With r²SCAN, we obtain for an O atom (bonded to 2 In, 1 Ga and 1 Zn; 3.15 Å from the defect) at interstitial H (charge -1; as a hydroxyl; nearest metals Ga at 2.4 Å, Ga at 2.6 Å, Zn at 2.7 Å, Ga at 2.8 Å and In at 3.0 Å) in amorphous indium gallium zinc oxide with an atomic ratio of In:Ga:Zn = 1:4:1 (remark: not checked against measurements; a learned potential made the glass; it may ionize in a larger cell; metals trap two of the electrons, and in HSE06 such forms are almost never as stable as charge +1; without the cell's charged background, about 0.2 eV higher per unit of positive charge; with the core hole its sign may differ) an O 1s BE shift (initial state only) vs. mean O BE of the defect-free film of 0.37 eV and an initial-state O 1s core-level binding energy shift relative to the same atom in the defect-free structure of 0.01 eV.
Calculations on Mn on the Ga site next to O on the N site in α-GaN (charge +1, spin 2, about Cs symmetry, nucleus: Ga with 4 N at 1.94 to 1.98 Å, 3.13 Å from the atom with the most spin, mean of 2 alike) with DD-PBE0 on HSE06 geometries (remark: the isotropic part lacks core polarization) yield a ⁶⁹Ga isotropic hyperfine coupling of 9.24 MHz and a ⁶⁹Ga anisotropic hyperfine parameter b (A∥ = a + 2b) of 0.65 MHz.
With HISS, we obtain for As on the O site in m-ZrO₂ (at the O site with 3 Zr neighbors (average distance 2.09 Å), spin moment 0 μB in the +7 charge state and 1 μB in the +6 charge state) (remark: it has rearranged away from the named sites; one charge is never the lowest (negative U); an unsure charge correction; the carrier changes its orbital on the way; one vibration describes it poorly; the host also self-traps holes; such barriers missed their lab check, and real ones can be far lower) a classical hole capture barrier at charge +6 from the configuration coordinate diagram of 0.07 eV and a Marcus hole-capture barrier, q = +6 of 0.06 eV.
With LAK on r²SCAN geometries, we obtain for an O atom (bonded to 2 In and 2 Zn; 3.31 Å from the defect) at an O vacancy (charge 0; the missing O was bonded to 2 In and 1 Zn; nearest metals In at 1.6 Å, Zn at 1.6 Å, In at 2.1 Å, Zn at 2.9 Å and Zn at 3.2 Å) in amorphous In-Zn oxide (In:Zn = 1:2) (remark: such values missed their lab check; a learned potential made the glass; the sign means little, as η is near 1) a ¹⁷O QCC (C_Q) of 2.38 MHz.
Calculations on a Ga atom (with a share of the trapped electrons; neighbours O at 1.84, 1.85 and 1.90 Å; nearest metal Ga at 2.66 Å; 1.54 Å from the defect) at an O vacancy (charge 0; the missing O was bonded to 2 Ga and 1 Zn; nearest metals Ga at 1.5 Å, Ga at 1.6 Å, Zn at 1.9 Å, Ga at 3.5 Å and Zn at 3.5 Å) in amorphous In-Ga-Zn oxide (In:Ga:Zn = 1:3:2) with r²SCAN (remark: a learned potential made the glass) yield a change in atomic-sphere s occupancy Δn_s (same atom, with the defect minus without) of 0.05.
Calculations on Mg-doped wurtzite BeO with Mg on 4.17% of cation sites (0 GPa, one Be₄₆Mg₂O₄₈ quasirandom supercell, lowest of the unconstrained ferroelectric switching paths found, 48 formula units) with GGA-PBEsol (remark: not checked against measurements) yield a ferroelectric switching barrier of 50.6 meV per formula unit.
With ωB97X-D3(BJ), we obtain for the product complex for the gas-phase ligand-exchange reaction HfI₄ + Zn(C₂H₅)₂ → Hf(C₂H₅)I₃ + Zn(C₂H₅)I (S = 0) a Hf–I distance (bond broken in the reaction) of 2.90 angstrom, a Mayer bond order (MBO) of the Hf–I bond cleaved during the reaction of 0.65, a Zn–C distance (bond broken in the reaction) of 4.64 angstrom, a Mayer bond order (MBO) of the Zn–C bond cleaved during the reaction of 0.00, a Hf-C internuclear distance for the bond formed in going from reactants to products of 2.17 angstrom and a Hf-C Mayer bond order (bond formed by the reaction) of 1.10.
Calculations on the (01-12) surface of TaN (P-6m2) (WC-type structure, 16.3 Å slab, cut between atomic planes 0.42 Å apart, with N outermost on one side and Ta on the other, reconstructed in a cell of 2.94 × 11.69 Å, on the side cut with N outermost, for the outermost N atom) with r²SCAN (remark: r2SCAN probably overstates the clean faces' magnetism) yield a net Bader charge of -1.41 e, a nearest N–Ta separation of 1.922 angstrom and a magnetic moment on the atom of 0.00 μ_B.
Calculations on the reaction InMe3 → InMe2* + Me* (dissociative adsorption) on adsorbate-free monoclinic WO₃(001) (in-plane supercell area 1.08 nm²) with HSE06-D3(BJ)//r²SCAN+rVV10 (remark: r2SCAN+rVV10 missed its lab check on barriers; a higher saddle may lie on the way; a lower path may exist; the saddle covers only a later part of the step; the saddle covers only part of the step) yield an activation energy of the reverse reaction of -0.02 eV.
Calculations on a surface O atom (bonded to H and 3 La; donating an H bond to F; 0.2 Å below the adsorbate-free surface's top heavy atom) beside reacted ClF3 (split into ClF2 (on La) and F (on La)) on hydroxylated (0001) surface of hexagonal La₂O₃ with 10.0 OH groups per nm² (areal coverage of 0.83 per square nanometer) with r²SCAN on r²SCAN+rVV10 geometries (remark: one of several forms of this termination; the surface is metastable, as it has a lower form; other products may be lower) yield an initial-state Bader charge of O (no core hole) of -1.36 e.
With r²SCAN, we obtain for an In atom (bonded to 5 O; 3.78 Å from the defect) at interstitial H (charge +1; as a hydroxyl; nearest metals Zn at 2.4 Å, Ga at 2.7 Å, Zn at 2.8 Å, Ga at 2.8 Å and Zn at 2.9 Å) in a-InGaZnO₄ at a low density of 5.53 g/cm³ (remark: not checked against measurements; a learned potential made the glass; without the cell's charged background, about 0.2 eV higher per unit of positive charge; with the core hole its sign may differ) an In 1s BE shift (initial state only) vs. mean In BE of the defect-free film of 0.13 eV and an initial-state In 1s core-level binding energy shift relative to the same atom in the defect-free structure of 0.18 eV.
Calculations on an N atom (bonded to 2 H and N, and to Hf of the surface; one of 2 alike) of intact adsorbed N2H4 on am-HfO₂ with a surface F concentration of 6.7 at./nm² (areal coverage of 0.84 per square nanometer) with r²SCAN+rVV10 (remark: one small patch, and a learned potential made the glass; the surface is metastable, as it has a lower form; a bond of the surface opens) yield a N–H bond length of 1.02 angstrom, a N-N bond distance of 1.46 angstrom, a N–Hf bond length to the surface of 2.46 angstrom and a vertical offset Δz from the highest non-H atom of the pre-adsorption surface of -0.7 angstrom.
Calculations on the C interstitial in β-Ga₂O₃ with HSE (remark: a lower state may be missing; this method missed its lab check) yield a minimum stable charge state of -2 e.
With GGA-PBEsol, we obtain for a single Bi adatom on Ru(10-10) (remark: the same calculation in r2SCAN+rVV10 missed its lab check on barriers) a hopping barrier along the easiest diffusion direction of 0.276 eV and an E_d (hopping, second easiest direction) of 1.126 eV.
Calculations on an added Hf atom in a-Ta₇₅Si₂₅ (geometry-optimized from the largest cavities, site average) with RPBE on r²SCAN geometries (remark: not checked against measurements; a learned potential made the glass) yield a formation energy in the Hf-rich limit (bulk Hf reference) of 1.61 eV.
Calculations on an O atom (bonded to 2 In and 2 Ga at 1.91 to 2.33 Å) in a-In-Ga-O (cation ratio In:Ga = 1:5) (no defects, quench #5) with LAK on r²SCAN geometries (remark: such values missed their lab check; a learned potential made the glass) yield a ¹⁷O QCC (C_Q) of 2.62 MHz.
With GGA-PBEsol, we obtain for antipolar orthorhombic (Pbca) HfO2 with Lu on 6.25% of the cation sites and compensating vacancies on 1.56% of the O sites (clamped to the polar phase's (111) plane at 0% biaxial strain, in its own lowest orientation, one quasi-random Hf30Lu2O63 cell) (remark: not checked against measurements) a theoretical E_gap (counting any defect levels) of 3.53 eV.
Calculations on a free-standing (100) nanofilm (thickness 0.56 nm) of PdSi (Pnma, #62) (8 atomic layers thick, terminated on each side by Si 0.97 Å above the next Pd plane before relaxation, current in the [001] direction at 300 K) with r²SCAN (remark: not checked against measurements) yield a ballistic conductance per unit width of 3.06 G₀/nm, a ballistic conductance per unit cross-sectional area of 0.423 ×10¹⁵ S/m², a specific ballistic conductance (G/A) divided by its bulk value of 0.927 and a ratio of electrical conductivity to that of the bulk for a common constant relaxation time of 0.392.
Calculations on a C atom (in C2H6N; bonded to 3 H and N; one of 2 alike) of the adsorbed product of the step SiMe3* → SiMe2* + Me* (earlier: SiMe3(NMe2) dissociates at its bond to NMe2) on bare Rh(111) (coverage 1.01 per nm²) with PBEsol ΔSCF on r²SCAN+rVV10 geometries (remark: its lab check passed, but had no case like this; the product may have lower forms) yield a C 1s binding energy (referenced to the Fermi level, calibrated to one measured line) of 285.00 eV.
Calculations on the F interstitial in Pd (Fm3̄m, #225) (lowest-energy site, F coordinated by 4 Pd, relative to gas-phase F₂) with r²SCAN (remark: not checked against measurements; run without spin, though r2SCAN would give the crystal moments) yield an energy of solution ΔE_sol (ZPE not included) of 0.95 eV and a solution energy E_sol including zero-point energy of 0.98 eV.
With PBEsol on r²SCAN geometries, we obtain for Pd on the vanadium site in VN (P6̄m2, #187) (element-rich limits at μ_i = μ_i(pure element) or where a vacancy formation energy reaches zero, other compounds neglected) (remark: not checked against measurements) a heat of solution of bulk palladium at the V-rich limit of 5.40 eV and a heat of solution of bulk palladium at the N-rich limit of 2.64 eV.
With r²SCAN ΔSCF on r²SCAN+rVV10 geometries, we obtain for a C atom (bonded to 2 H, C and P) of intact adsorbed BuPO3H2 on bare Mo(110) (coverage 0.65 per nm²) (remark: its lab check passed, but had no case like this; a charge-transfer final state, so the main line may lie higher) a C 1s binding energy (referenced to the Fermi level, calibrated to one measured line) of 286.10 eV.
Calculations on Si(OH)₂F–OSiH₃ + H2O (aqueous Si–O cleavage, SiO₂ cluster model) (+4 explicit H2O, pure H2O, associative) with PBE0-D3(BJ)/SMD//B3LYP-D4 (remark: this method missed its lab check) yield a ΔG of the reactant complex vs. separated reactants (25 °C) of 3.8 kJ/mol, a ΔG_TS1 relative to the sum of the isolated reactants (Si–O bond making, T = 25 °C) of 43.8 kJ/mol, a ΔG(INT1, adduct) at 25 °C relative to separated reactants of 31.6 kJ/mol, a G(INT2, adduct) − G(separated reactants) at 25 °C of 46.5 kJ/mol, a G(TS3, H transfer) − G(isolated reactants) at 25 °C of 54.3 kJ/mol and a Gibbs free energy of the third intermediate (adduct) relative to the separated reactants at 25 °C of 50.8 kJ/mol.
Calculations on the band of the Si-O stretch of O bonded to Hf and Si (mixed with the Hf-O stretch of O bonded to Hf and Si; one mode per cell) at the reacting site before the step O-Hf(C5H5)(NMe2)2* → O-HfH(C5H5)(NMe2)* + MeN=CH2 (earlier: HfCp(NMe2)3 binds at O-H and loses NMe2 as HNMe2) on low-cristobalite SiO₂(101) (single-silanol coverage: 4.9 nm⁻²) (1.6 nm² per periodic cell) with GGA-PBEsol (remark: not checked against measurements; rough, from few k-points) yield an integrated IR absorption intensity per cell, summed over both in-plane polarisations of 260 km/mol.
With RPBE//r²SCAN+rVV10, we obtain for a neutral Y atom on Ga's site in GaN(0001̄)-(2×2)-Ga_ad, clean surface (in-plane supercell area 1.05 nm²) (remark: r2SCAN+rVV10 missed its lab check) a segregation energy from layer 6 to the adatom position, negative if favored of -2.71 eV, an energy change on moving the atom from the sixth layer to the second layer of -2.13 eV and a segregation energy from the sixth to the fourth atomic layer, negative if favourable of -0.12 eV.
With rev-vdW-DF2, we obtain for Me-amd adsorbed on Al-terminated NiAl(100) (Me-amd: N,N'-dimethylacetamidinate) a shortest N–Al bond length between adsorbate and surface of 1.90 angstrom, a shortest C–Al bond length between adsorbate and surface of 2.14 angstrom, a longest C–N bond in the adsorbed species of 1.52 angstrom and a C-C bond length of the adsorbed species of 1.52 angstrom.
Calculations on Ir on the Ga site in zinc-blende GaAs (F4̄3m, #216) (charge +1, spin 1/2, about C3v symmetry, nucleus: As with 4 Ga at 2.45 to 2.46 Å, 6.22 Å from the atom with the most spin, mean of 3 alike) with r²SCAN on HSE06 geometries (remark: sensitive to the k-mesh) yield a net spin within the atom's Voronoi cell of 0.019 electrons.
With r²SCAN, we obtain for Mg impurity at the Σ9 (114)[11̄0] symmetric tilt grain boundary in body-centered cubic W (solute on the W site 2.1 Å away from the interface plane, boundary area of 0.85 nm² per solute atom) (remark: this method missed its lab check) an E_seg vs. substitutional solute in bulk W (E_seg < 0: segregation favored) of -0.09 eV.
Calculations on the reaction Si-O + H2 → Si-H + H-O of one molecule with one Si-O bond in amorphous ZrSiO4 (at one 1.65 Å bond picked as typical, with the attacked Si bonded to 4 O, and the leaving O to 1 Si and 2 Zr at angles of 98° and 139° to the bond) with r²SCAN on r²SCAN+rVV10 geometries (remark: the same calculation in r2SCAN+rVV10 missed its lab check on reaction energies; a learned potential made the glass; the search is unsure in glasses with a metal; the attacked bond doesn't fully break) yield a reaction energy relative to the gas-phase molecule and the pristine glass (negative = exothermic) of 1.95 eV.
Calculations on the gas-phase dissociative ionization e⁻ + Ti(NMe2)2 → Ti(NMe2)⁺ + NMe2 + 2 e⁻ with CCSD(T)//ωB97X-D3(BJ) (remark: not checked against measurements) yield a thermochemical threshold at 0 K of 9.72 eV.
Calculations on the reaction (EtCp)* → CH3CH2CCHCHCHCH* on Co/Si-terminated CoSi2(110) with r²SCAN+rVV10//rev-vdW-DF2 (remark: not checked against measurements) yield an energy change of the surface reaction, each species adsorbed on its own of -0.14 eV.
With rev-vdW-DF2, we obtain for Si-for-Se substitution in a freestanding monolayer of GaSe (remark: such values missed their lab check) an ε(+2/+1) − E_v of -1.01 eV, an E_c − ε(+2/+1) of 2.87 eV, a CTL (+2/+1) w.r.t. vacuum of -7.03 eV, an ε(+1/0) − E_v of -0.19 eV, an E_c − ε(+1/0) of 2.05 eV and a CTL (+1/0) w.r.t. vacuum of -6.21 eV.